Computed values

[r2SCAN] RbKMoCl4Br2 (C2): energy of formation = -1.6 eV/atom
[TM] Li2ScSbS4 (P2/m): energy of formation = -1.3 eV/atom
[r2SCAN+D4] Al2B5N7 (R3m): energy of formation = -1.1 eV/atom
[HSE06] Cu2CdGeS3Te (Cm): energy of formation = -0.5 eV/atom
[MS-PBEl] SrAuP (Pmmm) (remark: doubtful: it includes the strain energy of another functional's geometry): energy of formation = -0.8 eV/atom
[PET-OMat-S (machine-learned potential)] ScUCu4Si4 (Imma): energy of formation = -0.3 eV/atom
[PBEsol] Cr4AgZnTe4Se4 (Imm2): energy of formation = -0.3 eV/atom
[r2SCAN-L] ScRu2P2 (I4/mmm) (remark: doubtful: it includes the strain energy of another functional's geometry): energy of formation = -0.9 eV/atom
[r2SCAN] beta-Ga2Se3 (Cc): energy of formation = -0.7 eV/atom; vs observed: Ga2Se3 (phase not stated): formation enthalpy = -406 kJ/mol
[HSE06] Nb3C2 (R-3c) (remark: doubtful: it includes the strain energy of another functional's geometry): energy of formation = -0.7 eV/atom
[rVV10] Nb4SeS7 (P3m1): energy of formation = -1.1 eV/atom
[PBEsol] AgCu2Zn3 (P4/mmm): energy of formation = -0.1 eV/atom
[r2SCAN] TiNbSb (P4/nmm): energy of formation = -0.4 eV/atom
[HSE06] Sr2Sn2SeS3 (Cm): energy of formation = -1.4 eV/atom
[r2SCAN] V2Ir3Al (P4/mmm): energy of formation = -0.7 eV/atom
[r2SCAN] Ba4Bi2S (C2/m): energy of formation = -1.4 eV/atom